At the ωB97M-V//ωB97X-D3(BJ) level, the gas-phase dissociative electron attachment e⁻ + TiCpBr → TiCp⁻ + Br (remark: not checked against measurements; a ground state's spin is unsure) shows a reaction threshold energy from thermochemistry at 0 K of 4.31 eV. At the RPBE ΔSCF on r2SCAN+rVV10 geometries level, a C atom (bonded to 3 H and N; one of 2 alike) of intact adsorbed 1,3-dimethylimidazol-2-ylidene on Ru(0001) with a quarter monolayer of atomic oxygen adsorbed at hcp hollows in a (2×2) arrangement (surface coverage 0.99 nm⁻²) (remark: not checked against measurements; a bond of the surface opens) shows a core-level C 1s binding-energy shift (relative to C bonded to 3 H and N in gaseous IMe, after adding the adsorbate-free surface's work function) of -0.47 eV. At the rev-vdW-DF2 level, the elementary step SiC* → C* + Si* on Al₃Sc(111) (Al/Sc-terminated) (remark: this method missed its lab check) shows an activation energy (E_a) relative to the adsorbed reactant state of 0.57 eV. At the r2SCAN level, an O atom (bonded to 1 Ga and 3 Zn at 1.94 to 2.02 Å) in amorphous InGaZnO₄ (quenched sample no. 4, free of defects) (remark: such values missed their lab check; a learned potential made the glass) shows a ¹⁷O quadrupole coupling constant (C_Q) of 1.29 MHz and an EFG tensor asymmetry of 0.80. According to transition-state theory on rev-vdW-DF2//r2SCAN+rVV10, the reaction SiMe3Cl → SiMe3* + Cl* (SiMe3Cl = chlorotrimethylsilane) on bare W(110) (1.13 nm² cell, gas at 10 Pa) (remark: this method missed its lab check on sticking probabilities) has a common logarithm of the forward reaction rate coefficient (per second, from the adsorbed state) at 250 °C of 7.4. At the harmonic transition-state theory on r2SCAN+rVV10//rev-vdW-DF2 level, the reaction Ni(acac)* → Ni* + acac* on Al/Ni-terminated NiAl(110) precovered with 12.8 Al per nm² (0.94 nm² cell, acac: acetylacetonate) (remark: the same calculation in rev-vdW-DF2 missed its lab check on clean surfaces' barriers; an adsorbed state may be short-lived) shows a lg(k_fwd/s⁻¹) at 200 °C of 11.7, a lg(k_fwd/s⁻¹) at 300 °C of 11.9 and a lg(k_fwd/s⁻¹) at 400 °C of 12.1. According to DD-PBE0 on HSE06 geometries, a vacancy on the Hf sublattice (V_Hf) in m-hafnium oxide (spin-1/2 center with charge -1 and roughly C1 symmetry) (remark: the state is in doubt) has a total net spin on hafnium atoms of 0.00 electrons and a total net spin on oxygen atoms of 1.00 electrons. At the r2SCAN+rVV10 level, the reaction AsH3(g) → AsH2* + H* (dissociative adsorption; AsH2 goes to the Ga atom and H to the As atom) at two bonded surface atoms (bare Ga and bare As) on adsorbate-free GaAs(110) (1.35 nm² supercell) (remark: this method missed its lab check on barriers) shows an energy barrier measured from the adsorbed state of 1.19 eV, a relative energy of the transition state (zero = separated reactants) of 0.53 eV and a reverse activation barrier E_a(rev) of 1.26 eV. At the rev-vdW-DF2 level, benzotriazole adsorbed on bare Rh(111) (coverage 1.01 per nm², intact) (remark: the same calculation in r2SCAN+rVV10 missed its lab check) shows an E_slab+ads − E_slab − E_ads,free of -2.59 eV. At the r2SCAN+rVV10 level, Si(110), H-capped at every top Si atom, with Cl in place of 7.2 H per nm² (1.25 nm² supercell) (remark: this method missed its lab check on level shifts) shows an E_HOMO of the slab's top half (vs. vacuum level) of -5.87 eV and a vacuum-referenced CBM projected on the upper half of the slab of -4.70 eV. At the r2SCAN+rVV10 level, a free-standing (100) film of 6 cation layers cut from rutile (P42/mnm) SnO2 (2×1 cell, with 1 × (O replaced by 2 F) on each face per 30 Å² cell) (remark: not checked against measurements) shows an effective coordination number in cation layer 1 from the surface, averaged over both faces of 5.3, an effective coordination number in cation layer 2 from the surface, averaged over both faces of 6.0 and an effective coordination number in cation layer 3 from the surface, averaged over both faces of 6.0. According to rev-vdW-DF2//r2SCAN+rVV10, the reaction [C4H9S]* + TiCl4 → Cl* + [C4H9S]TiCl3 at a full inhibitor layer of butanethiol (bound by BuSH + OH* → C4H9S* + H2O; 2.7 per nm²), less one molecule per cell, on amorphous TiO2 with 4.1 OH per nm² (1.46 nm² cell) (remark: not checked against measurements; one patch of a glass that a learned potential made) has an overall reaction energy, separated reactants to separated products of 0.22 eV. At the optB88-vdW//r2SCAN+rVV10 level, the reaction HfCl4 → HfCl3* + Cl* at a full inhibitor layer of acetic acid (bound by AcOH → C2H3O* + O* + ½ H2; 3.9 per nm²), less one molecule per cell, on Mo (110), bare (surface cell area 1.54 nm²) (remark: not checked against measurements) shows a reaction energy from the separated reactants to the adsorbed products of -2.53 eV. At the r2SCAN-D4/SMD//B3LYP-D4 level, the process NH₂OH + Ge(OH)₂(GeH₃)₂ → Ge(OH)₂(GeH₃)(ONH₂) + GeH₄ in the aqueous phase (in pure water, 1 M undissociated molecules, continuum solvation only) (remark: checked against only a few measurements) shows a ΔG at 25 °C of -18.7 kJ mol⁻¹. At the optB86b-vdW level, a bilayer van der Waals heterostructure of MgCl₂ on H-MoTe₂ in the antiparallel AbA BaC configuration (stacking sequence read from the bottom up, capital letters denote anions, lattice-matched by strain) (remark: not checked against measurements) shows a potential step ΔV (upper minus lower vacuum) of 166.3 mV, a rigid-layer shear mode frequency of 16.5 cm⁻¹ and a rigid-layer LBM frequency of 34.6 cm⁻¹. At the r2SCAN level, 4H-SiC (P63mc) doped with 3.8×10²⁰ cm⁻³ N (0.781% of the C sublattice) (ordered neutral h-site dopants, 4 Si neighbors, undoped-host lattice (r2SCAN), site sym. 3m, w/o SOC) (remark: not checked against measurements; another form is close in energy, and other methods may prefer it) shows a penetration of the Fermi level into the rigid conduction band of the undoped host filled with as many electrons of 0.212 eV and a rigid-band density of states at the Fermi level of the undoped host at the same electron concentration of 4e+21 per eV per cm³.